According to r2SCAN+rVV10, C10H20Br2GeS4 in P2/c has a mean Bader charge on germanium atoms of 0.94 e, a mean Bader charge on carbon atoms of -0.07 e, a mean Bader charge on hydrogen atoms of 0.05 e, a mean Bader charge on sulfur atoms of -0.03 e and a mean Bader charge on bromine atoms of -0.57 e. At the r²SCAN level, BaGdZn3GaO7 in P63mc shows a mean Bader charge on barium atoms of 1.61 e, a mean Bader charge on gadolinium atoms of 2.18 e, a mean Bader charge on zinc atoms of 1.26 e, a mean Bader charge on gallium atoms of 1.89 e and a mean Bader charge on oxygen atoms of -1.35 e. At the r²SCAN level, intermetallic TaV5Ir2 in P-4m2 shows a mean Bader charge on tantalum atoms of 0.74 e, a mean Bader charge on vanadium atoms of 0.81 e and a mean Bader charge on iridium atoms of -2.40 e. According to r2SCAN+rVV10, uranium antimonide (USb) in R-3m has a mean Bader charge on uranium atoms of 1.49 e and a mean Bader charge on antimony atoms of -1.49 e. According to r2SCAN+rVV10, C16H16O6 in P-1 has a mean Bader charge on carbon atoms of 0.37 e, a mean Bader charge on hydrogen atoms of 0.07 e and a mean Bader charge on oxygen atoms of -1.18 e. At the r²SCAN level, PuIr3B2 in P6/mmm shows a mean Bader charge on plutonium atoms of 1.30 e, a mean Bader charge on iridium atoms of -0.49 e and a mean Bader charge on boron atoms of 0.08 e. According to r²SCAN, molybdenum manganese silicide (Mo5Mn5Si6) in Amm2 has a mean Bader charge on molybdenum atoms of 0.31 e, a mean Bader charge on manganese atoms of 0.37 e and a mean Bader charge on silicon atoms of -0.56 e. According to r²SCAN, ZrRhCu2 in I-4m2 has a mean Bader charge on zirconium atoms of 1.62 e, a mean Bader charge on rhodium atoms of -0.97 e and a mean Bader charge on copper atoms of -0.32 e. At the r2SCAN+rVV10 level, C8H7Co2O6P in Cc shows a mean Bader charge on cobalt atoms of 1.42 e, a mean Bader charge on hydrogen atoms of 0.14 e, a mean Bader charge on carbon atoms of 0.11 e, a mean Bader charge on phosphorus atoms of 3.64 e and a mean Bader charge on oxygen atoms of -1.38 e. According to r2SCAN+rVV10, intermetallic Ba5In4Bi5 in P4nc has a mean Bader charge on barium atoms of 1.25 e, a mean Bader charge on indium atoms of -0.12 e and a mean Bader charge on bismuth atoms of -1.16 e. According to r2SCAN+rVV10, C20H24CdCl2N8 in P-1 has a mean Bader charge on cadmium atoms of 1.26 e, a mean Bader charge on carbon atoms of 0.30 e, a mean Bader charge on nitrogen atoms of -1.30 e, a mean Bader charge on hydrogen atoms of 0.20 e and a mean Bader charge on chlorine atoms of -0.73 e. At the r2SCAN+U+rVV10 level, sodium thallium manganese bromide (NaTl3Mn2Br9) in P-3m1 shows a mean Bader charge on sodium atoms of 0.86 e, a mean Bader charge on thallium atoms of 0.77 e, a mean Bader charge on manganese atoms of 1.40 e and a mean Bader charge on bromine atoms of -0.66 e. At the r²SCAN level, iron rhodium germanide (FeRh4Ge2) in R-3m shows a mean Bader charge on iron atoms of 0.78 e, a mean Bader charge on rhodium atoms of -0.41 e and a mean Bader charge on germanium atoms of 0.44 e. At the r²SCAN level, ScBaRbSi3O9 in P2_1/c shows a mean Bader charge on rubidium atoms of 0.88 e, a mean Bader charge on barium atoms of 1.66 e, a mean Bader charge on scandium atoms of 2.20 e, a mean Bader charge on silicon atoms of 3.31 e and a mean Bader charge on oxygen atoms of -1.63 e. According to r²SCAN, ε-Fe2N in P-31m has a mean Bader charge on iron atoms of 0.75 e and a mean Bader charge on nitrogen atoms of -1.50 e. At the r²SCAN level, RaTlIO6 in P312 shows a mean Bader charge on thallium atoms of 1.67 e, a mean Bader charge on radium atoms of 1.75 e, a mean Bader charge on iodine atoms of 3.59 e and a mean Bader charge on oxygen atoms of -1.17 e. According to r2SCAN+rVV10, lanthanum tin bismuth selenide (La4SnBi2Se) in P2/m has a mean Bader charge on lanthanum atoms of 1.55 e, a mean Bader charge on tin atoms of -1.71 e, a mean Bader charge on bismuth atoms of -1.53 e and a mean Bader charge on selenium atoms of -1.41 e. At the r2SCAN+U level, CoInB2O6 in R-3 shows a mean Bader charge on cobalt atoms of 1.62 e, a mean Bader charge on indium atoms of 2.06 e, a mean Bader charge on boron atoms of 2.42 e and a mean Bader charge on oxygen atoms of -1.42 e. At the r²SCAN level, ScB9N in R-3m shows a mean Bader charge on scandium atoms of 1.70 e, a mean Bader charge on boron atoms of 0.06 e and a mean Bader charge on nitrogen atoms of -2.23 e. At the r²SCAN level, intermetallic SrZn2InSn in I4mm shows a mean Bader charge on strontium atoms of 1.39 e, a mean Bader charge on zinc atoms of -0.09 e, a mean Bader charge on indium atoms of -0.43 e and a mean Bader charge on tin atoms of -0.77 e. At the r²SCAN level, zinc rhodium fluoride (ZnRhF7) in Imma shows a mean Bader charge on zinc atoms of 1.58 e, a mean Bader charge on rhodium atoms of 2.28 e and a mean Bader charge on fluorine atoms of -0.55 e. At the r²SCAN level, MgGeP in P-3m1 shows a mean Bader charge on magnesium atoms of 1.62 e, a mean Bader charge on germanium atoms of 0.20 e and a mean Bader charge on phosphorus atoms of -1.82 e. At the r²SCAN level, iron gallium sulfide (FeGa2S4) in I-4 shows a mean Bader charge on iron atoms of 1.09 e, a mean Bader charge on gallium atoms of 1.31 e and a mean Bader charge on sulfur atoms of -0.93 e. At the r2SCAN+rVV10 level, barium tin telluride (BaSnTe3) in C2/m shows a mean Bader charge on barium atoms of 1.44 e, a mean Bader charge on tin atoms of 0.80 e and a mean Bader charge on tellurium atoms of -0.75 e. At the r2SCAN+rVV10 level, C14H19ClO in P2_1/m shows a mean Bader charge on carbon atoms of 0.06 e, a mean Bader charge on hydrogen atoms of 0.03 e, a mean Bader charge on oxygen atoms of -1.20 e and a mean Bader charge on chlorine atoms of -0.34 e. At the r2SCAN+rVV10 level, SrMnC in P4/nmm shows a mean Bader charge on strontium atoms of 1.03 e, a mean Bader charge on manganese atoms of 0.80 e and a mean Bader charge on carbon atoms of -1.73 e. According to r²SCAN, intermetallic Ni2IrCu in Cmmm has a mean Bader charge on nickel atoms of 0.15 e, a mean Bader charge on iridium atoms of -0.48 e and a mean Bader charge on copper atoms of 0.18 e. At the r²SCAN level, Ca4ScS5 in I4/mmm shows a mean Bader charge on calcium atoms of 1.49 e, a mean Bader charge on scandium atoms of 1.71 e and a mean Bader charge on sulfur atoms of -1.53 e. At the r2SCAN+U level, CrTi6O12 in P-1 shows a mean Bader charge on chromium atoms of 1.91 e, a mean Bader charge on titanium atoms of 2.23 e and a mean Bader charge on oxygen atoms of -1.27 e. According to r2SCAN+rVV10, C11H18INO in P-1 has a mean Bader charge on carbon atoms of 0.09 e, a mean Bader charge on hydrogen atoms of 0.11 e, a mean Bader charge on oxygen atoms of -1.17 e, a mean Bader charge on nitrogen atoms of -1.06 e and a mean Bader charge on iodine atoms of -0.71 e. At the r²SCAN level, intermetallic Sr2AgAu2 in Immm shows a mean Bader charge on strontium atoms of 1.37 e, a mean Bader charge on silver atoms of -0.47 e and a mean Bader charge on gold atoms of -1.13 e. At the r²SCAN level, barium tin oxide (BaSnO3) in Pnma shows a mean Bader charge on barium atoms of 1.62 e, a mean Bader charge on tin atoms of 2.39 e and a mean Bader charge on oxygen atoms of -1.34 e.